2×1-reconstructed Si(100) surface with each dimer atom capped by a single hydrogen atom, reaction Si-H* + SiH2(NMe2)2 → Si-SiH2(NMe2)* + HNMe2 (ligand exchange on a hydrogen-ended surface), 1.18 nm² cell
functional: r2SCAN+rVV10
remark: not checked against measurements; includes a rearrangement after desorption; the by-product is still bonded
desorption energy of the gaseous product: -0.15 eV

hydroxylated monoclinic HfO2(-111) with 2.3 terminal and 2.3 bridging OH/nm², reaction O-Zr(C5H5)(NMe2)2* + H2O → O-Zr(C5H5)(NMe2)(OH)* + HNMe2 (co-reactant's ligand exchange; following O-H* + ZrCp(NMe2)3 → O-Zr(C5H5)(NMe2)2* + HNMe2; the grafted Zr is bonded to two O of the surface), 1.31 nm² cell
functional: RPBE//r2SCAN+rVV10
remark: not checked against measurements; includes a rearrangement after desorption
desorption energy of the gaseous product: -2.16 eV

hydroxylated hexagonal La2O3(0001), with 10.0 OH per nm², reaction O-H* + O-Ti(NMe2)3* → (O)2Ti(NMe2)2* + HNMe2 (later ligand exchange; following O-H* + Ti(NMe2)4 → O-Ti(NMe2)3* + HNMe2; the grafted Ti is bonded to one O and one OH of the surface), 1.20 nm² cell
functional: ωB97M-V//r2SCAN+rVV10
remark: not checked against measurements; includes a rearrangement after desorption; other bonds change too
desorption energy of the gaseous product: -0.16 eV

amorphous SiO2 with 4.1 × 10¹⁴ F atoms/cm², etch step (*O)SiF3 + NF3(g) → *ONF2 + SiF4(g) (NF3 breaking the last Si-O back bond; once the site has reacted with 1 HF), at the Si that starts bonded to F at 1.56, F at 1.57, F at 1.57 and O at 1.61 Å, whose 1.61 Å bond breaks, 1.45 nm² cell
functional: HSE06-D3(BJ)//r2SCAN+rVV10
remark: not checked against measurements; a better way to the gas may need less; one patch of a glass that a learned potential made; one site of one small amorphous model; the surface is metastable, as it has a lower form
desorption energy of the gaseous product: 0.29 eV

bare r-TiO2(110) (r = rutile), etch step *Ti + *OH + HF(g) → *Ti-F + H2O(g) (HF turning OH into H2O; once the site has reacted with 1 HF), 1.15 nm² cell
functional: RPBE//r2SCAN+rVV10
remark: not checked against measurements; a better way to the gas may need less; sensitive to the slab's thickness
desorption energy of the gaseous product: 0.74 eV

(10-10) surface of GaN with one NH2 bonded to each outermost gallium atom and one H to each outermost nitrogen atom, etch step *Ga + *NH2 + HF(g) → *Ga-F + NH3(g) (HF turning NH2 into NH3; once the site has reacted with 1 HF), 0.99 nm² cell
functional: RPBE//r2SCAN+rVV10
remark: not checked against measurements; a better way to the gas may need less
desorption energy of the gaseous product: -0.71 eV